DFT results

compound	case	method	remark	quadrupole coupling C_Q of ⁷¹Ga [MHz]	field-gradient asymmetry η
amorphous Ga-Zn-O with Ga:Zn = 2:1	Ga atom (bonded to 4 O; 3.62 Å from the defect) at an O vacancy holding two H (charge +2; as one H on metal and a hydroxyl; the missing O was bonded to 3 Ga; nearest metals Ga at 1.6 Å, Ga at 2.0 Å, Ga at 2.3 Å, Zn at 3.1 Å and Ga at 3.2 Å)	DFT (r2SCAN)	such values missed their lab check; a learned potential made the glass	-10.1	0.81